DFT results

We ran r2SCAN on Si substituting for Ge in Ru4Zn2GaGe in P4/mmm (1 in 4) and found that its substitution energy E_sub is -0.86 eV. We ran optB86b-vdW on Zr on the Y site in MgYRh in P31m, No. 157 (1/9 substitution) (remark: doubtful: it includes the strain energy of another functional's geometry) and found that its substitution energy E_sub is 0.58 eV. When Ba₂AuCu in Pmc2₁, No. 26 is calculated with r2SCAN, the N(E) within ~0.4 eV of E_F is 0.659 states/eV per atom. When P substituting for Te (site 1 of 2) in SrSn2Te3 in C2/m (1 in 15) is calculated with PET-MAD-S 1.6 (machine-learned potential), the substitution energy E_sub is 1.23 eV. When Sn₂Ge₉Si in P3m1, No. 156 is calculated with r2SCAN, the a-axis lattice constant is 4.116 Å and the c-axis lattice parameter is 20.11 Å. We ran MS-B86bl on VIr₃(101̄0) in P6₃/mmc, No. 194 (9.4 Å thin film) and found that its N(E) within ~0.2 eV of E_F is 0.749 states/eV per atom. We ran PBEsol on BaHfP₂(112̄0) in R3̄m, No. 166 (9.7 Å thin film) and found that its surface formation energy is 0.97 J m-2. When HfSnS₄ in C2/c, No. 15 is calculated with PET-OMAD-S+D3(BJ) (machine-learned potential), the ΔH_f is -1.11 eV/atom. We ran HSE06 on double perovskite strontium iron rhenium oxide(100) in I4/m, No. 87 (8.3 Å thin film) (remark: doubtful: this k-mesh is coarse for a metal) and found that its E_vac − E_CBM is 3.39 eV. We ran PBEsol on a neutral Si antisite on the Pd site in Ba₂Pd₆SiAs in R3̄m, No. 166 (30 atoms per supercell) and found that its N(E) within ~0.4 eV of E_F is 0.377 states/eV per atom. When a neutral vacant Hf site (site 2 of 2) in Hf₃Si in I4/mmm, No. 139 (36-atom host supercell, Hf-rich regime) is calculated with PET-OMat-S (machine-learned potential), the defect formation enthalpy ΔH_f is 0.67 eV. We ran MS-B86bl on neutral H in an interstitial position in Mg₆Y₂Zr in P6/mmm, No. 191 (27 atoms per supercell) and found that its N(E) within ~0.4 eV of E_F is 0.759 states/eV per atom. We ran HSEsol on NiAg₂Cu₄(112̄0) in R3m, No. 160 (4.0 Å thin film) (remark: doubtful) and found that its N(E) within ~0.2 eV of E_F is 0.207 states/eV per atom and its near-E_F spin polarization is -6.42 %. When Cu₂CrS₄ in I4̄2m, No. 121 is calculated with optB88-vdW (remark: doubtful: it includes the strain energy of another functional's geometry), the ΔH_f is -0.50 eV/atom. We ran PBEsol on Y2ZnAl in Fm-3m and found that its N(E) within ~0.4 eV of E_F is 0.660 states/eV per atom. When Sn on the Bi site (site 2 of 2) in Bi₂SbSe₃ in P3̄m1, No. 164 (1/12 substitution) is calculated with r²SCAN+D3(BJ)-ATM, the substitution energy E_sub is 0.07 eV.